DFT results

Task: estimate the DFT-r2SCAN result for the (10-10) GaGe5Mn6Zr surface (space group P-6m2, hexagonal).
Answer: surface formation energy 1.52 J m-2

Q: What does DFT-r2SCAN give for the (110) surface of Ta6Co16Si7 (space group Fm-3m)?
A: The surface formation energy is 2.64 J m-2.

Q: What does r²SCAN+rVV10 give for the (101) BaCaSn surface (space group Pnma, orthorhombic)?
A: The surface formation energy is 0.67 J m-2.

Task: estimate the DFT-r2SCAN result for the (001) HfSSe2 surface (space group P2_1/m, monoclinic).
Answer: surface formation energy 0.05 J m-2

Q: What does r²SCAN+rVV10 give for the (100) B10F12 surface (space group I4_1/a, tetragonal)?
A: The surface formation energy is 0.13 J m-2.

Task: estimate the DFT-r2SCAN result for the (110) A-site-ordered perovskite BiCu3Mn4O12 surface.
Answer: surface formation energy 1.30 J m-2

Task: estimate the DFT-r2SCAN result for the (110) Cl6Cs2LiSb surface (space group Fm-3m, cubic).
Answer: surface formation energy 0.17 J m-2

Task: estimate the DFT-r2SCAN result for the (011) BiCa2MnO6 surface (space group P-1, triclinic).
Answer: surface formation energy 0.68 J m-2

Q: What does r²SCAN+U give for the (100) surface of Mg6ZnMnO8 (space group P4/mmm)?
A: The surface formation energy is 0.98 J m-2.

Task: estimate the r²SCAN+rVV10 result for the (110) Na2S4O6·2H2O surface (space group C2, monoclinic).
Answer: surface formation energy 0.30 J m-2

Task: estimate the r²SCAN+rVV10 result for the (111) C15b LaMgNi4 surface (NSP calculation).
Answer: surface formation energy 1.74 J m-2

Task: estimate the r²SCAN+rVV10 result for the (0001) surface of YBiTe3 (space group R3m).
Answer: surface formation energy 0.18 J m-2

Q: What does DFT-r2SCAN give for the (041) GaMn2Pt5 surface (space group Pbam, orthorhombic)?
A: The surface formation energy is 1.64 J m-2.

Task: estimate the DFT-r2SCAN result for the (0001) Al3Ba3Ga2 surface (space group P6_3/mmc, hexagonal).
Answer: surface formation energy 0.43 J m-2

Task: estimate the DFT-PBEsol result for the (001) CHfZr surface (space group Imma, orthorhombic).
Answer: surface formation energy 2.03 J m-2

Q: What does DFT-r2SCAN give for the (102) TiW7 surface (space group P4/mmm, tetragonal)?
A: The surface formation energy is 3.67 J m-2.

Task: estimate the r²SCAN+rVV10 result for the (10-10) NSr3Tl surface (space group P6_3/mmc, hexagonal).
Answer: surface formation energy 0.56 J m-2

Task: estimate the DFT-r2SCAN result for the (011) surface of RbGd2CuTe4 (space group Cmcm) (remark: may be polar).
Answer: surface formation energy 0.42 J m-2

Q: What does DFT-r2SCAN give for the (101) CrB-type manganese monoboride surface?
A: The surface formation energy is 2.52 J m-2.

Q: What does DFT-r2SCAN give for the (211) CoFe3 surface (space group P4/mmm, tetragonal)?
A: The surface formation energy is 2.83 J m-2.

Q: What does DFT-r2SCAN give for the (100) Ni7Pd3 surface (space group C2/m, monoclinic)?
A: The surface formation energy is 2.02 J m-2.

Q: What does DFT-r2SCAN give for the (211) OsTa2W surface (space group Fm-3m, cubic)?
A: The surface formation energy is 3.49 J m-2.

Task: estimate the DFT-r2SCAN result for the (111) double perovskite F6InK2Li surface.
Answer: surface formation energy 0.44 J m-2

Task: estimate the DFT-r2SCAN result for the (010) Co2FeSn3 surface (space group Pmma, orthorhombic).
Answer: surface formation energy 0.90 J m-2